CHGNet 0.3.0 (machine-learned potential) gives ZrGe3O8 (Pm) a cell volume per atom of 14.3 Å³/atom.
DFT-r2SCAN gives As2Pd2Sr (I4/mmm) (+1% biaxial strain in the (001) plane) a ΔE vs. the undeformed cell of 1.285 meV atom⁻¹ and an average of the two in-plane principal stresses (tension taken as positive) of 1.189 GPa.
DFT-PBEsol gives Sc2InAl3Mg3O12 (Cm) (+1% biaxial strain in the (001) plane) (remark: doubtful) a hole effective mass (harmonic mean over directions) of 2.311 m₀.
DFT-PBEsol gives HfO4Si (P2_1) a shortest center-to-vertex distance in the Hf coordination polyhedron of 1.917 Å and a d_max from Hf to its first coordination shell of 1.949 Å.